Simulation summary

| Crystal | Symmetry | System | Theory | Remark | Result | measured |
|---|---|---|---|---|---|---|
| Fe2Ni5Ir2 | C2/m | - | r2SCAN | - | Fe quadrupolar asymmetry parameter ηQ 0.46; principal EFG component Vzz at the Ir site 6.55 ×10²¹ V/m²; Ir quadrupolar asymmetry parameter ηQ 0.57; Ir quadrupolar coupling constant CQ (absolute value) 129 MHz; maximum iridium nuclear quadrupole resonance (NQR) frequency 68.1 MHz | - |
| LaYAu2 | P4/mmm | - | r2SCAN | - | principal EFG component Vzz at the Au site -7.00 ×10²¹ V/m²; Au quadrupolar asymmetry parameter ηQ 0.00; Au quadrupolar coupling constant CQ (absolute value) 92.5 MHz; maximum gold nuclear quadrupole resonance (NQR) frequency 46.3 MHz | - |
| ilmenite-type manganese metagermanate | R-3 | - | r2SCAN | - | antiferromagnetic-to-paramagnetic transition temperature 115 K; mean-field ordering temperature 203 K; paramagnetic Curie–Weiss temperature -241 K; magnon bandwidth 21 meV; maximum magnon velocity 7.2 km/s; velocity of the slowest spin waves 4.0 km/s | Néel temperature = 94 K (ilmenite, Mössbauer), Curie-Weiss temperature = -245 K (ilmenite, fit above 300 K, magnetic susceptibility) |
| RhPd2AuIn4 | R-3m | 197Au Mössbauer spectrum | r2SCAN | - | quadrupole splitting ΔEQ of Au 0.47 mm/s; principal EFG component Vzz at the Au site 4.48 ×10²¹ V/m²; Au quadrupolar asymmetry parameter ηQ 0.00 | - |
| CaAg4Au4 | I4/mmm | 197Au Mössbauer spectrum | r2SCAN | - | quadrupole splitting ΔEQ of Au 0.79 mm/s; principal EFG component Vzz at the Au site 6.93 ×10²¹ V/m²; Au quadrupolar asymmetry parameter ηQ 0.71 | - |
| SrNi2Cu | R-3m | - | r2SCAN | - | mean atomic spin moment of nickel including its induced spin density 0.20 μ_B | - |
| glassy S-Te-Sb (22 at.% Te and 5 at.% Sb, balance S) | - | - | r²SCAN with HSE06's shift | - | calculated Tauc gap energy ET 1.562 eV; refractive index at 1550 nm 2.526 | - |
| BaAuInSn2 | Imm2 | - | r2SCAN | - | principal EFG component Vzz at the Au site -2.82 ×10²¹ V/m²; Au quadrupolar asymmetry parameter ηQ 0.85 | - |
| cotunnite HfO2 | Pnma | Ta on Hf's site, in the growth that favours it most | r²SCAN with HSE06 band edges | further charges may be stable | defect formation energy at the valence band maximum (q = +1) -3.09 eV; defect formation energy at the valence band maximum (q = 0) 1.14 eV; defect formation energy at the valence band maximum (q = -1) 6.18 eV | - |
| Cs3TbBi2Te6 | C2/m | - | HSE06 | 4f levels left out | calculated Eg (with SOC) 1.52 eV; calculated smallest direct gap including spin–orbit coupling (SOC) 1.65 eV | - |
| LaRhPdSb2 | P4/nmm | - | r2SCAN | - | K/G 4.29; S-wave velocity VS 1.72 km/s; Debye sound velocity vD 1.95 km/s; Debye temp. 206 K | - |
| BaY4Si5O17 | P21/m | Y on Ba's site, in the growth that favours it most | r²SCAN with HSE06 band edges | - | formation energy with the Fermi level at midgap 0.23 eV | - |
| BaCdSbF | P4/nmm | - | HSE06 + spin-orbit coupling | - | thermopower of the undoped material at 300 K assuming DOS-proportional scattering -886 uV/K | - |
| Nb4AuSnC2 | P-6m2 | 197Au Mössbauer spectrum | r2SCAN | - | quadrupole splitting ΔEQ of Au -3.76 mm/s; principal EFG component Vzz at the Au site -35.4 ×10²¹ V/m²; Au quadrupolar asymmetry parameter ηQ 0.00 | - |
| Y3Al5O12(110) on top of rhombohedral CuAlO2(01-12) | - | - | r²SCAN+rVV10 | - | ideal work of separation 1.31 J/m^2; interface dipole -0.59 eV | - |
| Sb(0001) on Ta2C(01−12) (anti-CdI2 structure) | - | - | r²SCAN+rVV10 | - | work of adhesion (lesser of the work of separation and twice the metal surface energy) 0.46 J/m^2 | - |
| Ba3YInS6 | R-3c | electrons | HSE06 + spin-orbit coupling | - | largest ratio of power factor to scattering time at 300 K 10 ×10¹⁰ W/(m K² s); largest ratio of power factor to scattering time at 600 K 22 ×10¹⁰ W/(m K² s); largest ratio of power factor to scattering time at 900 K 28 ×10¹⁰ W/(m K² s) | - |
| Li3IrF7 | Cm | 193Ir Mössbauer spectrum | r2SCAN | - | quadrupole splitting ΔEQ of Ir -6.86 mm/s; principal EFG component Vzz at the Ir site -44.3 ×10²¹ V/m²; Ir quadrupolar asymmetry parameter ηQ 0.18 | - |
| Cs8Au2S3 | Cmmm | - | r²SCAN+rVV10 | - | principal EFG component Vzz at the Au site -2.89 ×10²¹ V/m²; Au quadrupolar asymmetry parameter ηQ 0.25; Au quadrupolar coupling constant CQ (absolute value) 38.2 MHz; maximum gold nuclear quadrupole resonance (NQR) frequency 19.3 MHz | - |
| VMn2CoIr2Ga2 | P-4m2 | - | r²SCAN + spin-orbit coupling | - | orbital moment of V for c-axis magnetisation 0.009 μ_B; orbital moment of Mn for c-axis magnetisation 0.052 μ_B; orbital moment of Co for c-axis magnetisation 0.015 μ_B; orbital moment μL of Mn with magnetisation parallel to [110] 0.053 μ_B | - |
| Ba12Pd6Sn | Im-3 | - | r2SCAN | - | Pd–Pd nearest-neighbor distance 2.75 angstrom; shortest Ba–Pd distance 3.15 angstrom; shortest Ba–Sn distance 4.07 angstrom | - |
| Ba6IrN | C2/m | - | r²SCAN+rVV10 | - | ρλ along the worst axis 137 ×10⁻¹⁶ Ω m² | - |
| CrIr2Pt | P4/mmm | - | r²SCAN + spin-orbit coupling | - | magneto-crystalline anisotropy energy density K_MCA -0.71 MJ/m³; E_MAE -0.25 meV per magnetic atom | - |
| HfNiPt6 | P4/mmm | - | r²SCAN + spin-orbit coupling | - | magneto-crystalline anisotropy energy density K_MCA -0.95 MJ/m³; E_MAE -0.73 meV per magnetic atom | - |